crystal & symmetry & theory & remark & result \\
\hline
AuAg$_2$Na$_3$Cl$_6$ & C2/m, monoclinic & PBEsol & doubtful & hole eff. mass (directional harmonic avg.) 2.130 mₑ \\
Zr$_2$HfSSe$_5$ & P3m1, trigonal & mBEEF & - & hole eff. mass (directional harmonic avg.) 0.315 mₑ \\
Cs4Au2PSb & Amm2 & optB88-vdW & - & hole eff. mass (directional harmonic avg.) 1.052 mₑ \\
Ag$_2$BaCl$_8$ & I422, tetragonal & r²SCAN & doubtful & hole eff. mass (directional harmonic avg.) 2.719 mₑ \\
ordered MgS$_{0.8}$Te$_{0.2}$ & R3m, rhombohedral & r2SCAN+D3(BJ)-ATM & - & hole eff. mass (directional harmonic avg.) 0.477 mₑ \\
Na2CaCl4 & Cmmm & PBEsol & - & hole eff. mass (directional harmonic avg.) 2.310 mₑ; polycrystalline shear modulus in the Voigt-Reuss-Hill approximation 10.10 GPa; polycrystalline Young's modulus (Hill) 25.07 GPa; Poisson's ratio (Voigt–Reuss–Hill average) 0.241; v$_L$ (polycrystal) 3.765 km s⁻¹ \\
InSc$_5$N$_6$ & Pmmm, orthorhombic & PBEsol & - & hole eff. mass (directional harmonic avg.) 0.408 mₑ; polycrystalline shear modulus in the Voigt-Reuss-Hill approximation 146.4 GPa; polycrystalline Young's modulus (Hill) 355.4 GPa; Poisson's ratio (Voigt–Reuss–Hill average) 0.214; v$_L$ (polycrystal) 8.839 km s⁻¹ \\
Ti$_2$PbSnO$_6$ & I4mm, tetragonal & r2SCAN+rVV10 & - & hole eff. mass (directional harmonic avg.) 0.637 mₑ \\
ordered Mg$_{0.25}$Zn$_{0.75}$Se$_{0.75}$Te$_{0.25}$ & Pmm2, orthorhombic & r²SCAN & - & hole eff. mass (directional harmonic avg.) 0.349 mₑ \\
Mg2BiAsP2 & P1 & r²SCAN & doubtful & hole eff. mass (directional harmonic avg.) 0.436 mₑ \\
PdSrF$_6$ & R$\bar{3}$, rhombohedral & PBEsol & doubtful & hole eff. mass (directional harmonic avg.) 3.964 mₑ \\
K$_5$YBa$_2$S$_6$ & C2/m, monoclinic & r²SCAN & - & hole eff. mass (directional harmonic avg.) 2.222 mₑ; polycrystalline shear modulus in the Voigt-Reuss-Hill approximation 6.61 GPa; polycrystalline Young's modulus (Hill) 17.64 GPa; Poisson's ratio (Voigt–Reuss–Hill average) 0.334; v$_L$ (polycrystal) 3.202 km s⁻¹ \\
Ba2Ca2As2O & I4/mmm & WC & - & hole eff. mass (directional harmonic avg.) 0.218 mₑ \\
AlAgSTe & I2$_1$2$_1$2$_1$, orthorhombic & PBEsol & - & hole eff. mass (directional harmonic avg.) 0.472 mₑ \\
ZrSnHf$_2$Se$_8$ & P3m1, trigonal & MS1 & - & hole eff. mass (directional harmonic avg.) 0.602 mₑ \\
Sc$_2$ZnGeN$_4$ & Pm, monoclinic & PBEsol & doubtful & hole eff. mass (directional harmonic avg.) 2.434 mₑ \\